Task: estimate the PBEsol on r²SCAN+rVV10 geometries result for a shorted FeCAP made of (001)-oriented Pca21 Hf0.5Zr0.5O2 and Mo(110) electrodes (8 cation planes thick, ordered alloy, bcc Mo strained to fit the film, abrupt single-domain model, polarization counted from cubic fluorite, with Hf in place of all the outermost cations at its top interface, polarized away from the top interface) (remark: not checked against measurements).
Answer: internal electric field along the film normal (positive along the polarization) 0.5 MV/cm